First-principles data

(100)-oriented CsCl-type MnV surface, top layer V, then Mn by r²SCAN => WF 3.38 eV
(100)-oriented Pd3Ti2 surface [Cmcm], top layer Pd, then Ti by r²SCAN => WF 4.75 eV
(01-12)-oriented Fe3Hf2V surface [R-3m], top layer VFe, then Hf by r²SCAN => WF 3.98 eV
(011)-oriented Al4Ir3Mn surface [Pmmm], top layer IrAl, then IrAl and IrAl by r²SCAN => WF 4.21 eV
(01-12)-oriented BaCuIr2 surface [R3m], top layer Cu, then BaIr by r²SCAN => WF 3.50 eV
(100)-oriented Cu2HfSi4Ti surface [P4mm], top layer HfCuSi2, then TiCuSi2 by r²SCAN => WF 4.48 eV
(001)-oriented FeGe2LaRh surface [I-4m2], top layer La, then Ge by r²SCAN => WF 2.30 eV
(001)-oriented BHf3N2 surface [Immm], top layer HfN, then HfB by r²SCAN => WF 2.62 eV
(011)-oriented CuF12Pt2 surface [P-1], top layer F, then F and F by r2SCAN+rVV10 => WF 8.91 eV
(01-12)-oriented rhombohedral nickel carbide surface, top layer half a plane of Ni, then Ni and C by r²SCAN => WF 4.64 eV
(100)-oriented Co4NiSc5 surface [P4/mmm], top layer 5 Sc, then Co4Ni by r²SCAN => WF 3.47 eV
(201)-oriented PSe5Zr4 surface [C2/m], top layer Se, then Se, Zr and Zr by r²SCAN => WF 5.16 eV